Simulation summary

Task: estimate the PBEsol at r2SCAN's lattice result for the germanium–nitrogen complex (Ge_Si–N_Si) in diamond cubic elemental silicon [Fd-3m, No. 227] (trigonal C_3v center, charge q = 0).
Answer: ⟨d(N–Si)⟩ (defect N, 3 neighbors, 64-site cell, 1 k-point) 1.863 Å